wz-CdS (P6_3mc) with In substituting on 6.25% of the Cd sites, 1.2×10²¹ cm⁻³, neutral dopants in a periodic supercell, lattice constants fixed at the undoped r2SCAN+rVV10 values, without SOC by TASK on r²SCAN geometries (remark: not checked against measurements; its carriers are neither clearly free nor bound) → doping-induced valence band edge shift (aligned at the host cores) -0.042 eV, band-unfolding weight of the VBM state 96 %, In character of the VBM 0.4 %, energy of the minority-spin valence band edge relative to the majority-spin edge 0.008 eV
reaction HI* → H* + I* on Si-terminated PtSi(011) (axes b < a < c) precovered with 6.3 I per nm², in-plane cell area 1.58 nm² by RPBE//rev-vdW-DF2 (remark: not checked against measurements; the surface itself rearranges) → reaction energy relative to isolated adsorbed species, without coadsorbate interactions 0.83 eV
amorphous HfO2 with 6.7 OH per nm², band of the Hf-O stretch of OH bonded to two Hf (one mode per cell) at the reacting site after the step O-H* + MoO2Cl2 → O-MoO2Cl* + HCl, 1.2 nm² cell by PBEsol (remark: one small patch, and a learned potential made the glass; the product may have lower forms) → ⟨d⟩ of the stretching bonds 2.116 Å
gaseous ErC14H19O in the saturated vapor over solid Er2(OtBu)2(C5H5)4, molecular crystal, space group P21/c, 2 formula units per primitive cell by r²SCAN-D4//rev-vdW-DF2 (remark: the same calculation in rev-vdW-DF2 missed its lab check on differences between like compounds; melting and decomposition are ignored; this method overstates metal-organics' vapor pressures, on average over tenfold; a very soft mode may overstate the entropy and pressure) → mole fraction at the temperature giving a vapor pressure of 1 Torr 0.73
N on As's site with added H near the interface of Al2O3 on As-terminated In0.5Ga0.5As(001), 3.8 Å inside the In0.5Ga0.5As from interface 1, where its top As-terminated (001) surface meets Al2O3 by HISS (remark: one site in one model; not checked against measurements) → passivation reaction energy relative to H2 molecules, with the Fermi level at In0.5Ga0.5As midgap (negative if exothermic) -0.92 eV
ZrN (space group Fm-3m), Br bound to the Zr vacancy, bromine with 6 N and 4 Zr in its coordination shell by PBEsol on rescaled r²SCAN geometries (remark: not checked against measurements; the small cell strains the interstitial, raising its energy) → interstitial Br–vacancy binding energy without zero-point correction (positive = attractive) 4.76 eV, Br–vacancy binding energy (relative to interstitial Br, positive for attraction, with r2SCAN ZPE correction) 4.77 eV
a free-standing (111) film of 6 cation layers cut from polar orthorhombic (Pca21) Hf0.5Zr0.5O2, polar axis c, Hf and Zr in alternate planes, 1×2 cell, with 2 × (OH⁻ added on the positive face and H⁺ added on the negative face), doped with 2 Y for Hf and 1 O vacancy per 91 Å² cell, dopants in the outermost cation layer at the polarization's negative face by PBEsol on r²SCAN+rVV10 geometries (remark: not checked against measurements; includes a lasting rearrangement of the host) → dopant solution energy (bixbyite Y2O3 consumed, monoclinic HfO2 formed) -0.658 eV per Y
amorphous oxide of Ga and Zn in the atomic ratio 1:1, 12 O atoms (those within 4 Å of the defect) at an O vacancy (charge +2; the missing O was bonded to 2 Ga and 1 Zn; nearest metals Zn at 1.6 Å, Ga at 2.2 Å, Ga at 2.6 Å, Zn at 3.2 Å and Ga at 3.3 Å) by r²SCAN (remark: not checked against measurements; a learned potential made the glass; includes a lasting rearrangement of the glass; without the cell's charged background, about 0.2 eV higher per unit of positive charge) → average defect-induced change in the initial-state O 1s binding energy of the same atoms 0.17 eV
4H-SiC (P63mc) doped with oxygen to 1.3×10²¹ cm⁻³ (2.78% of the silicon sites), neutral charge state, periodic dopant images, hexagonal site coordinated by 4 C, cell held at the pristine r2SCAN lattice, point symmetry m (Cs), SOC neglected by TASK on r²SCAN geometries (remark: not checked against measurements; another form is close in energy, and other methods may prefer it) → O contribution to the conduction band minimum 1.7 %, Ec(minority spin) − Ec(majority spin) 0.039 eV
OH adsorbed on hydroxylated monoclinic ZrO2(-111), with 2.3 terminal OH, 2.3 bridging OH and 2.3 H2O per nm², molecular adsorption, coverage 0.75 nm⁻² by r²SCAN+rVV10 → substrate deformation energy E_def,sub 1.98 eV, energy cost of distorting the adsorbate from its free geometry to its adsorbed geometry 0.00 eV, adsorbate-slab interaction energy, excluding deformation energies -3.35 eV, nonlocal dispersion contribution to the adsorption energy -0.13 eV, ΔE_ZPE on adsorption 0.14 eV, highest harmonic vibrational frequency of the adsorbate 3812 cm-1
α-quartz SiO2 (space group P3_221), tin-gallium pair (SnSi–GaSi), charge 0, spin 1/2, about C1 symmetry, nucleus: Si with 4 O at 1.59 to 1.62 Å, 3.34 Å from the atom with the most spin by DD-PBE0 on HSE06 geometries (remark: the isotropic part lacks core polarization) → isotropic hyperfine constant a(²⁹Si) 0.58 MHz, ²⁹Si anisotropic hyperfine parameter b (with A∥ = a + 2b) -0.41 MHz
amorphous mixed oxide of indium, gallium and zinc in the atomic proportions 2:1:2, O atom (of a hydroxyl; neighbours Zn at 1.96 Å (which has 4 O), Zn at 1.96 Å (4 O), Zn at 2.19 Å (5 O); H at 0.978 Å; 0.98 Å from the defect) at interstitial H (charge +1; as a hydroxyl; nearest metals Zn at 2.4 Å, Zn at 2.5 Å, Zn at 2.5 Å, In at 2.6 Å and In at 3.0 Å) by LAK with a full core hole on r²SCAN geometries (remark: such values missed their lab check; a learned potential made the glass; includes a lasting rearrangement of the glass) → change in oxygen K-edge X-ray absorption onset energy from that of the same atom without the defect 1.80 eV, O K-edge NEXAFS centroid shift referenced to the same atom without the defect 1.00 eV
HfO2/GaN(0001) interface with a nearby oxygen vacancy, 2.5 Å into the amorphous HfO2 from interface 1, the Ga face, (0001), of GaN against HfO2, total charge +1, reaction: H in the O vacancy → the vacancy + H on a nearby anion by r²SCAN (remark: one path at one site in one model; the end is hardly a minimum; only H's modes are counted; not checked against measurements) → zero-point vibrational energy (ZPVE) correction to the forward barrier height, with H -0.086 eV, ZPE correction to the forward barrier (D) -0.060 eV, ΔE_ZPE,rev (H) -0.120 eV, change in reverse barrier height due to zero-point energy, D case -0.085 eV, zero-point vibrational energy (ZPVE) correction to the energy of reaction, with H 0.035 eV, zero-point energy correction to the reaction energy, with deuterium 0.025 eV
Si2CN4 (space group Aea2), sodium substitutional on silicon (NaSi) by HSE06 → shortest Na–N bond length, q = +3 2.44 Å, Δr(Na) from the lattice site, q = +3 3.13 Å, shortest Na–N bond length, q = 0 2.40 Å, Δr(Na) from the lattice site, q = 0 1.92 Å, shortest Na–N bond length, q = -1 2.33 Å, Δr(Na) from the lattice site, q = -1 1.50 Å
α-Bi2Se3, boron substitutional on selenium (BSe), site 3a, first coordination shell 6 × Bi, average site–Bi distance 3.07 Å by DD-RSH-CAM → shortest B–Se bond length, q = +5 2.08 Å, Δr(B) from the lattice site, q = +5 4.27 Å, shortest B–Se bond length, q = +3 2.07 Å, Δr(B) from the lattice site, q = +3 4.21 Å, shortest B–Bi bond length, q = -3 2.63 Å, Δr(B) from the lattice site, q = -3 0.00 Å
gaseous ZnH, name: zinc monohydride by binary-encounter-Bethe (BEB) theory on G0W0 levels//ωB97X-D3(BJ) (remark: not checked against measurements) → electron energy at which the ionization cross section peaks 68 eV
SiH4(ads) on Si-terminated t-MoSi2(112) (Br precoverage = 6.5 nm⁻²), in-plane cell area 1.24 nm² by rev-vdW-DF2 (remark: the surface itself rearranges; the layer has a lower arrangement that the search missed) → silicon–hydrogen bond length in the adsorbate 1.49 Å
gaseous Cu(nacnac)(CNMe)⁻, doublet, anion of: (N,N'-dimethyl-2,4-pentanediiminato)(methyl isocyanide)copper by ωB97X-D3(BJ) (remark: the ion is at best metastable) → Hirshfeld charge of the copper atom 0.28 e, Hirshfeld charge on the N,N'-dimethyl-2,4-pentanediiminato ligand -0.62 e, Hirshfeld population charge on the methyl isonitrile ligand -0.65 e, spin population (Hirshfeld) of the copper atom 0.15, Hirshfeld spin population on the N,N'-dimethyl-2,4-pentanediiminato ligand 0.03, Hirshfeld spin population on the methyl isocyanide ligand 0.82
HfSiO4 (space group I4_1/amd), lanthanum-fluorine pair (LaHf–FO), charge -1, spin 1/2, about Cs symmetry, nucleus: F with 1 Si at 1.85 Å, 1 Hf at 2.37 Å and 1 La at 2.42 Å, part of the defect, 1.85 Å from the atom with the most spin by DD-PBE0 on HSE06 geometries (remark: this charge is never the stable one) → a_iso(¹⁹F) -4.86 MHz, ¹⁹F axial hyperfine parameter (A∥ − a_iso)/2 1.54 MHz, spin-up minus spin-down electron count in the atom's Voronoi cell -0.001 electrons
free-standing (011) slab of polar orthorhombic (Pca21) Hf0.5Zr0.5O2 with 16 cation layers, P ∥ c, alternating Hf/Zr planes, unpassivated by r²SCAN+rVV10 (remark: not checked against measurements; it may have no barrier to the lower form; only metastable) → projection of the mid-slab polar displacement onto its bulk direction, normalized by the bulk magnitude 63 %, in-plane cation–anion polar displacement magnitude δ∥ at the film center 0.189 Å, polar displacement Δz (cation minus anion) in the central layers of the slab, toward the positive surface 0.066 Å
anatase TiO2, scandium substitutional on titanium (ScTi), total magnetic moment 1 μB for q = 0 and 0 μB for q = -1 by HSE06 (remark: the same atoms are lower as another defect; the host itself traps this carrier about as well) → ε(0/−1) − Ev 0.79 eV, Ec − ε(0/−1) 2.89 eV
amorphous mixed oxide of indium, gallium and zinc in the atomic proportions 10:1:1, In atom (with a share of the trapped electrons; neighbours O at 2.17, 2.19, 2.20 and 2.39 Å; nearest metal In at 2.97 Å; 1.95 Å from the defect) at an O vacancy with one H 3.6 Å away (charge -1; as H on metal; the missing O was bonded to 3 In and 1 Zn; the metals nearest to the vacant site are In at 1.7 Å, In at 2.0 Å, In at 2.3 Å, In at 3.5 Å and In at 3.9 Å) by r²SCAN (remark: a learned potential made the glass; it may ionize in a larger cell; metals trap two of the electrons, and in HSE06 such forms are almost never as stable as charge +1) → excess s-electron population in the atomic sphere over that of the same atom in the absence of the defect 0.15
amorphous Al2O3 on amorphous In3GaZn2O8, O atom (bonded to 1 Zn at 1.96 Å, 2 In at 2.10 to 2.16 Å and 1 Ga at 2.14 Å; 5.0 Å from the defect's centre; 6.8 Å into the amorphous In3GaZn2O8 from the interface) at an O vacancy (charge +2; 6.8 Å into the amorphous In3GaZn2O8 from the interface) in a stack by r²SCAN ΔSCF on HSE06 geometries (remark: atoms' shifts narrowly missed their lab check; one small model of the interface; includes a wider rearrangement of the stack; an unsure alignment) → defect-induced shift in the O 1s binding energy of the same atom 1.15 eV
elementary step AlFI3* → AlFI2* + I* on D0₂₃-type ZrAl3(110) with Al termination by optB88-vdW//rev-vdW-DF2 (remark: this method puts whole depositions too far uphill) → reaction energy relative to isolated adsorbed species, without coadsorbate interactions -1.09 eV
dissociative electron attachment to gas-phase SeH(NiPr2) forming NiPr2⁻ and SeH by B2GP-PLYP-D3(BJ)//ωB97X-D3(BJ) (remark: not checked against measurements) → thermochemical reaction threshold ΔE(0 K) 1.19 eV
amorphous In2O3, O atom (bonded to 4 In; to 3 In without the defect; 2.65 Å from the defect) at interstitial H (charge -1; as H on metal; nearest metals In at 1.8 Å, In at 2.0 Å, In at 2.9 Å, In at 3.1 Å and In at 3.1 Å) by r²SCAN (remark: not checked against measurements; a learned potential made the glass; usually not the lowest form at this charge; includes a lasting rearrangement of the glass; without the cell's charged background, about 0.2 eV higher per unit of positive charge; with the core hole its sign may differ) → O 1s binding energy shift in the initial-state approximation, relative to the O mean in the pristine film -0.30 eV, initial-state O 1s core-level shift (CLS) from the same atom's binding energy in the pristine structure 0.33 eV
In/Au(111) (single adatom, B step, triangular microfacet) by transition-state theory on PBEsol with r²SCAN+rVV10's prefactor (remark: the same calculation in r2SCAN+rVV10 missed its lab check on barriers; only a scale, as the barrier is under 3 kT) → hop frequency per pathway on the terrace at 100 °C 8.6e+10 s⁻¹, hop frequency per pathway on the terrace at 250 °C 1.8e+11 s⁻¹, hop frequency per pathway on the terrace at 400 °C 2.7e+11 s⁻¹
amorphous oxide of In and Ga in the atomic ratio 3:1, O atom (bonded to 1 In and 2 Ga at 1.86 to 2.24 Å), pristine, quenched model 6 by LAK on r²SCAN geometries (remark: such values missed their lab check; a learned potential made the glass) → nuclear quadrupole coupling constant C_Q of ¹⁷O 3.69 MHz
P substituting for Si at the coincidence interface of tetragonal MoSi2(110) with β-Si3N4(0001), one solute atom per 0.53 nm², matched at 3:1 surface cells, rotated by 29.9°, Si3N4 strained by 3.1% and 2.8% by RPBE (remark: the same calculation in r2SCAN missed its lab check; an idealized interface, with no sites tried inside the Si3N4; the fracture surfaces are metastable) → free-surface minus interface segregation energy per solute atom (Rice-Wang, negative = embrittling), with the solute on the MoSi2 fracture surface 0.22 eV
reaction Hf(NH2)Cp2Cl* → Hf(NH2)Cp2* + Cl* on Hf/N-terminated HfN(100) by optB88-vdW//rev-vdW-DF2 (remark: the same calculation in rev-vdW-DF2 missed its lab check) → Ea from the adsorbed reactant 0.26 eV
an extra Au atom in amorphous Ni55W45, relaxed from the largest voids, mean over sites by RPBE on r²SCAN geometries (remark: not checked against measurements; a learned potential made the glass) → solution energy relative to bulk Au 0.88 eV
hydroxyl-covered β-Ga2O3(010) surface bearing 5.8 terminal and 5.8 bridging OH groups nm⁻², reaction O-SnMe3* + H2O → O-SnMe2(OH)* + CH4 (co-reactant's ligand exchange; following O-H* + SnMe4 → O-SnMe3* + CH4; the grafted Sn is bonded to one O of the surface), A = 1.37 nm² per surface cell by ωB97M-V//r²SCAN+rVV10 (remark: r2SCAN+rVV10 missed its lab check on barriers) → activation energy from the adsorbed state 1.53 eV, ETS relative to separated reactants 0.62 eV, activation energy of the reverse reaction starting from the adsorbed products 1.78 eV